## Tl3AsSe3 in R3m, neutral As interstitial, 28-atom cell, from the pure elements
DFT (PBE) results
E_form: 1.18 eV

## C15 CaAl₂ in Fd3̄m, no. 227, neutral missing calcium atom, calcium-rich, 24 atoms/cell
DFT (PBEsol) results
E_form: 2.31 eV

## monoclinic Mg₂CdHgTe₄ (magnesium cadmium mercury telluride) in Pm, no. 6, neutral missing magnesium atom (site 2 of 2), 32-atom simulation cell, with respect to the elemental phases
r2SCAN meta-GGA results
E_form: 4.10 eV

## monoclinic Zr₃Ta₂C₅ (zirconium tantalum carbide) in C2/m, no. 12, neutral missing zirconium atom (site 2 of 2), 30-atom simulation cell, with respect to the elemental phases
PET-OMat-S (machine-learned potential) results
E_form: 6.20 eV